* simple hexagonal Sn: DFT-r2SCAN absorption cross section per unit volume of a small sphere in water from 400 to 700 nm 4.1 μm²/μm³, absorption cross section per unit volume of a small sphere in water from 700 to 1350 nm 2.0 μm²/μm³
* rhombohedral Cs2BaOs3O12 in R-3m: DFT-r2SCAN absorption cross section per unit volume of a small sphere in water from 400 to 700 nm 4.3 μm²/μm³, absorption cross section per unit volume of a small sphere in water from 700 to 1350 nm 9.7 μm²/μm³
* orthorhombic La2Ag2In in Cmmm: DFT-r2SCAN absorption cross section per unit volume of a small sphere in water from 400 to 700 nm 25 μm²/μm³, absorption cross section per unit volume of a small sphere in water from 700 to 1350 nm 6.7 μm²/μm³
* YMgNiPd in F-43m: DFT-r2SCAN absorption cross section per unit volume of a small sphere in water from 400 to 700 nm 37 μm²/μm³, absorption cross section per unit volume of a small sphere in water from 700 to 1350 nm 5.0 μm²/μm³
* orthorhombic HfNb2Mo2 in Cmcm: DFT-r2SCAN absorption cross section per unit volume of a small sphere in water from 400 to 700 nm 12 μm²/μm³, absorption cross section per unit volume of a small sphere in water from 700 to 1350 nm 4.4 μm²/μm³
* ScHfNi2Sb2 in I-42d: DFT-r2SCAN absorption cross section per unit volume of a small sphere in water from 400 to 700 nm 8.1 μm²/μm³, absorption cross section per unit volume of a small sphere in water from 700 to 1350 nm 2.8 μm²/μm³
* tetragonal SrPdP in I41md: DFT-r2SCAN absorption cross section per unit volume of a small sphere in water from 400 to 700 nm 23 μm²/μm³, absorption cross section per unit volume of a small sphere in water from 700 to 1350 nm 13 μm²/μm³
* Chevrel phase LiMo6Se8 in R-3: DFT-r2SCAN absorption cross section per unit volume of a small sphere in water from 400 to 700 nm 7.5 μm²/μm³, absorption cross section per unit volume of a small sphere in water from 700 to 1350 nm 3.1 μm²/μm³
* monoclinic Ni8GaSb2 in C2/m: DFT-r2SCAN absorption cross section per unit volume of a small sphere in water from 400 to 700 nm 21 μm²/μm³, absorption cross section per unit volume of a small sphere in water from 700 to 1350 nm 4.9 μm²/μm³
* cubic Au3TiTe4 in P-43m: r2SCAN+rVV10 absorption cross section per unit volume of a small sphere in water from 400 to 700 nm 15 μm²/μm³, absorption cross section per unit volume of a small sphere in water from 700 to 1350 nm 3.4 μm²/μm³
* tetragonal BaRhBiSb in P4/nmm: r2SCAN+rVV10 absorption cross section per unit volume of a small sphere in water from 400 to 700 nm 26 μm²/μm³, absorption cross section per unit volume of a small sphere in water from 700 to 1350 nm 5.4 μm²/μm³
* U2AsON in P3m1: DFT-r2SCAN absorption cross section per unit volume of a small sphere in water from 400 to 700 nm 12 μm²/μm³, absorption cross section per unit volume of a small sphere in water from 700 to 1350 nm 7.2 μm²/μm³
* MgNiRh4In2 in P4/mmm: DFT-r2SCAN absorption cross section per unit volume of a small sphere in water from 400 to 700 nm 17 μm²/μm³, absorption cross section per unit volume of a small sphere in water from 700 to 1350 nm 4.4 μm²/μm³
* orthorhombic HfPd6Au5 in Cmmm: DFT-r2SCAN absorption cross section per unit volume of a small sphere in water from 400 to 700 nm 14 μm²/μm³, absorption cross section per unit volume of a small sphere in water from 700 to 1350 nm 5.2 μm²/μm³
* orthorhombic Ca2Au3Ga in Pmm2: DFT-r2SCAN absorption cross section per unit volume of a small sphere in water from 400 to 700 nm 25 μm²/μm³, absorption cross section per unit volume of a small sphere in water from 700 to 1350 nm 8.6 μm²/μm³
* VNi3Al2 in P4/mmm: DFT-r2SCAN absorption cross section per unit volume of a small sphere in water from 400 to 700 nm 15 μm²/μm³, absorption cross section per unit volume of a small sphere in water from 700 to 1350 nm 6.9 μm²/μm³
* orthorhombic YAuSi in Immm: DFT-r2SCAN absorption cross section per unit volume of a small sphere in water from 400 to 700 nm 19 μm²/μm³, absorption cross section per unit volume of a small sphere in water from 700 to 1350 nm 5.3 μm²/μm³
* monoclinic Ba2Ir2Sn2B in C2/m: DFT-r2SCAN absorption cross section per unit volume of a small sphere in water from 400 to 700 nm 18 μm²/μm³, absorption cross section per unit volume of a small sphere in water from 700 to 1350 nm 7.6 μm²/μm³
* orthorhombic Au4In2Ga in Cmcm: DFT-r2SCAN absorption cross section per unit volume of a small sphere in water from 400 to 700 nm 15 μm²/μm³, absorption cross section per unit volume of a small sphere in water from 700 to 1350 nm 2.7 μm²/μm³
* monoclinic Pd5Au5In2 in C2/m: DFT-r2SCAN absorption cross section per unit volume of a small sphere in water from 400 to 700 nm 23 μm²/μm³, absorption cross section per unit volume of a small sphere in water from 700 to 1350 nm 4.5 μm²/μm³
* trigonal SrMg2InSn2 in P-3m1: DFT-r2SCAN absorption cross section per unit volume of a small sphere in water from 400 to 700 nm 11 μm²/μm³, absorption cross section per unit volume of a small sphere in water from 700 to 1350 nm 3.5 μm²/μm³
* tetragonal Ti2Co2Ag in P4/mbm: DFT-r2SCAN absorption cross section per unit volume of a small sphere in water from 400 to 700 nm 10 μm²/μm³, absorption cross section per unit volume of a small sphere in water from 700 to 1350 nm 4.7 μm²/μm³
* tetragonal MgAg6Sn in P4/mmm: DFT-r2SCAN absorption cross section per unit volume of a small sphere in water from 400 to 700 nm 20 μm²/μm³, absorption cross section per unit volume of a small sphere in water from 700 to 1350 nm 2.5 μm²/μm³
* orthorhombic Ca6Cu2Al in Immm: DFT-r2SCAN absorption cross section per unit volume of a small sphere in water from 400 to 700 nm 41 μm²/μm³, absorption cross section per unit volume of a small sphere in water from 700 to 1350 nm 6.4 μm²/μm³